DFT results

a-Si3N4 with an areal density of 4.3 per nm² for NH2 and 4.3 per nm² for NH, MoO2Cl2 adsorbed on a full inhibitor layer of octylphosphonic acid (bound by OctPO3H2 + NH2* → PC8H18O3* + NH3; 4.3 per nm²), less one molecule per cell,, 1.16 nm² surface unit cell by transition-state theory on ωB97M-V//r2SCAN+rVV10 (remark: not checked against measurements; one patch of a glass that a learned potential made; the reference layer relaxed to a lower form; the slab has a lower form; with estimated vibrations) → 250 °C rate constant for desorption as the intact molecule, as log10(k/s⁻¹) 12.1, 400 °C rate constant for desorption as the intact molecule, as log10(k/s⁻¹) 13.1
bare Cu(111), reaction [C3H7O]* + Ru(EtCp)2 → EtCp* + [C3H7O]Ru(EtCp) (Ru(EtCp)2 = bis(ethylcyclopentadienyl)ruthenium) at a full inhibitor layer of isopropanol (bound by iPrOH → C3H7O* + ½ H2; 3.4 per nm²), less one molecule per cell,, 1.48 nm² cell, gas at 10 Pa by transition-state theory on optB88-vdW//r2SCAN+rVV10 (remark: not checked against measurements; a lower path may exist; an inhibitor lifts off the surface, over an unknown barrier; from a constrained structure, not a true saddle; the true top may be higher; with estimated vibrations) → log10 of the rate constant from the adsorbed state in s⁻¹ at 250 °C -15.2
pristine W(110), reaction AlEt3 → AlEt2* + Et* (AlEt3 = triethylaluminium) at a full inhibitor layer of aniline (bound by aniline → C6H6N* + ½ H2; 2.7 per nm²), 1.48 nm² surface unit cell by rev-vdW-DF2//r2SCAN+rVV10 (remark: not checked against measurements) → E(adsorbed products) − E(separated reactants) 0.57 eV
dimerized Si(100)-(2×1) slab bearing one NH2 per dimer along one side of the row and one H per dimer along the other, reaction Si-H* + Ru(tmm)(CO)3 → Si-Ru(CO)3(tmm·H)* (Ru(tmm)(CO)3 = tricarbonyl(trimethylenemethane)ruthenium) at a full inhibitor layer of butanethiol (bound by BuSH + NH2* → C4H9S* + NH3; 3.4 per nm²), less one molecule per cell,, in-plane cell area 1.18 nm², pressure of the gas 10 Pa by transition-state theory on optB88-vdW//r2SCAN+rVV10 (remark: not checked against measurements; its electronic state is in doubt; the product can fall back, so it assumes a further step that takes 1 s; with estimated vibrations) → log10(r_net / s⁻¹) per site at 150 °C, competing reactions neglected -11.9, log10(r_net / s⁻¹) per site at 250 °C, competing reactions neglected -11.7, log10(r_net / s⁻¹) per site at 350 °C, competing reactions neglected -12.1
a-HfO2 with a surface OH coverage of 6.7 per nm², reaction O-H* + InCp → O-In* + CpH (InCp = (cyclopentadienyl)indium), in-plane cell area 1.19 nm², pressure of the gas 10 Pa by transition-state theory on ωB97M-V//r2SCAN+rVV10 (remark: not checked against measurements; one patch of a glass that a learned potential made) → E_A (Arrhenius) for volatile product desorption at 250 °C 0.36 eV, log10[k_des(product) (s⁻¹)] at 250 °C 12.5
a-Al2O3 with a surface OH coverage of 7.2 per nm², reaction C5H7O2* + H2O → Hacac + OH* at a full inhibitor layer of acetylacetone (enol) (bound by Hacac + OH* → C5H7O2* + H2O; 3.6 per nm²), 1.11 nm² surface unit cell by rev-vdW-DF2//r2SCAN+rVV10 (remark: r2SCAN+rVV10 missed its lab check on layers' densities and losses; one patch of a glass that a learned potential made; the gaseous product is hardly bound there; the slab has a lower form) → E(adsorbed products) − E(separated reactants) 0.42 eV
pristine Ru(0001), triisobutylaluminium adsorbed on a full inhibitor layer of aniline (bound by aniline → C6H6N* + ½ H2; 1.9 per nm²), less one molecule per cell,, in-plane cell area 1.57 nm², pressure of the gas 10 Pa by transition-state theory on rev-vdW-DF2//r2SCAN+rVV10 (remark: not checked against measurements; with estimated vibrations) → log10(equilibrium coverage) of the molecularly adsorbed species at 250 °C, as a fraction of sites and with reactions neglected 0.0
bare Mo(110), triisobutylaluminium adsorbed on a full inhibitor layer of butanethiol (bound by BuSH → C4H9S* + ½ H2; 5.9 per nm²), 1.54 nm² cell by rev-vdW-DF2//r2SCAN+rVV10 (remark: not checked against measurements) → adsorption energy for molecular (undissociated) adsorption, negative if favourable -0.62 eV
pristine NiAl(110), reaction Hf(NEtMe)4 → Hf(NEtMe)3* + NEtMe* (Hf(NEtMe)4 = tetrakis(ethylmethylamido)hafnium), 0.92 nm² surface unit cell by RPBE//r2SCAN+rVV10 (remark: not checked against measurements) → E(adsorbed products) − E(separated reactants) 1.62 eV
pristine TiN(100), reaction [C7H6O]* + Ru(tmm)(CO)3 → [C7H6O]Ru(tmm)(CO)2* + CO (Ru(tmm)(CO)3 = tricarbonyl(trimethylenemethane)ruthenium) at a full inhibitor layer of benzaldehyde (bound by benzaldehyde → benzaldehyde*; 2.2 per nm²), less one molecule per cell,, in-plane cell area 1.78 nm², pressure of the gas 10 Pa by transition-state theory on optB88-vdW//r2SCAN+rVV10 (remark: not checked against measurements; the separated products may be too high; with estimated vibrations) → E_A (Arrhenius) for volatile product desorption at 250 °C 0.37 eV, log10[k_des(product) (s⁻¹)] at 250 °C 12.2
methylated amorphous SiO2 as a model for SiOCH, with 2.8 Si–CH3 nm⁻² and 1.4 OH nm⁻², reaction [C7H17NO2Si]H* + Ru(EtCp)2 → [C7H17NO2Si]Ru(EtCp)* + EtCpH (Ru(EtCp)2 = bis(ethylcyclopentadienyl)ruthenium) at a full inhibitor layer of (3-aminopropyl)triethoxysilane (bound by APTES + H* → SiC7H18NO2* + C2H6O; 0.7 per nm²), 1.45 nm² surface unit cell by HSE06-D3(BJ)//r2SCAN+rVV10 (remark: not checked against measurements; an unconfirmed saddle; one patch of a glass that a learned potential made; the slab may have a lower form) → transition-state energy relative to the separated reactants 1.62 eV, activation energy from the adsorbed state 2.54 eV
uncovered cubic TaN(100) in a distorted form, reaction Ru(C6H6)(chd) → C12H13Ru* + H* (by C-H scission, on the surface's metal atoms; Ru(C6H6)(chd) = (benzene)(1,3-cyclohexadiene)ruthenium), 1.54 nm² surface unit cell by rev-vdW-DF2//r2SCAN+rVV10 (remark: not checked against measurements; a structure isn't fully relaxed; its electronic state is in doubt; the ideal slab's distortion is peculiar to this cell) → E(adsorbed products) − E(separated reactants) -1.73 eV
Ge(100)-(2×1) surface with two H per dimer (one on each atom) versus an amorphous SiO2 surface with 4.1 OH sites per nm², initial uptake of SnCl4 with no inhibitor, precursor gas at 10 Pa by transition-state theory on r2SCAN+rVV10 (no better than guessing on published processes) (remark: this method missed its lab check on sticking probabilities; first steps on ideal surfaces, not a film's selectivity; one patch of a glass that a learned potential made; the limits are for a further step that takes 1 s or no time; the slab has a lower form; this approach missed its lab check on selectivity; uptake on H-terminated Ge is rough; uptake on SiO2 may be too low) → lower limit of the log10 uptake rate ratio (H-terminated Ge/SiO2) at 250 °C -5.7, high end of the range of log10(rate of uptake on Ge with H termination / rate on SiO2) at 250 °C -4.3
product state of O-H* + Ru(cymene)(chd) → O-Ru(cymene)(chd·H)* on amorphous TiO2 with 4.1 OH per nm², H2 adsorbed, in-plane cell area 1.46 nm², pressure of the gas 10 Pa by transition-state theory on rev-vdW-DF2//r2SCAN+rVV10 (remark: not checked against measurements; one patch of a glass that a learned potential made) → log10(equilibrium coverage) of the molecularly adsorbed species at 250 °C, as a fraction of sites and with reactions neglected -7.9
hydroxylated m-ZrO2(-111) with 4.5 bridging OH/nm², reaction MoCl5 → MoCl4* + Cl* at a full inhibitor layer of ethanol (bound by EtOH + OH* → C2H5O* + H2O; 4.5 per nm²), 1.33 nm² surface unit cell by r2SCAN+rVV10 (remark: not checked against measurements; in the adsorbed product the ligand only bridges to the surface) → E(adsorbed products) − E(separated reactants) -1.18 eV
a-Ta2O5 with a surface OH coverage of 4.7 per nm², reaction O-H* + Ru(EtCp)(NC4H4) → O-Ru(NC4H4)* + EtCpH (Ru(EtCp)(NC4H4) = (ethylcyclopentadienyl)(pyrrolyl)ruthenium), in-plane cell area 1.27 nm², pressure of the gas 10 Pa by transition-state theory on rev-vdW-DF2//r2SCAN+rVV10 (remark: this method missed its lab check on sticking probabilities; one patch of a glass that a learned potential made; the slab has a lower form) → log10(r_net / s⁻¹) per site at 150 °C, competing reactions neglected -15.8, log10(r_net / s⁻¹) per site at 250 °C, competing reactions neglected -9.4, log10(r_net / s⁻¹) per site at 350 °C, competing reactions neglected -6.5, log10(r_net / s⁻¹) per site at 450 °C, competing reactions neglected -5.5
wurtzite CoO(0001) with 5.7 bridging OH per nm² (a model of cobalt's native oxide), carrying the product of Ru(tmm)(CO)3 → C7H5O3Ru* + H* (by C-H scission, and then H2O leaves to the gas, taking the surface's OH with it), reaction Ru(CO)3(C4H5)* + H2 → Ru(CO)2(C4H5)(H2)* + CO, 1.40 nm² surface unit cell by rev-vdW-DF2//r2SCAN+rVV10 (remark: not checked against measurements; the precursor's own reaction is doubtful; this method nearly closes the oxide's gap) → E(adsorbed products) − E(separated reactants) 0.72 eV, ΔE, separated reactants → separated products 1.35 eV, gaseous product desorption energy 0.62 eV